Simulation summary

Task: estimate the r2SCAN on HSE06 geometries result for the Se_O defect in monoclinic hafnium dioxide (charge +3, spin 1/2, on the O site with 3 Hf at a mean 2.08 Å, about C1 symmetry, nucleus: O with 4 Hf at 2.12 to 2.39 Å, 3.14 Å from the atom with the most spin) (remark: this charge is never the stable one; in a test radical the isotropic part was over 25% off the all-electron value).
Answer: ¹⁷O Fermi contact term -8.38 MHz and anisotropic ¹⁷O hyperfine coupling constant b (A∥ = a + 2b) -4.69 MHz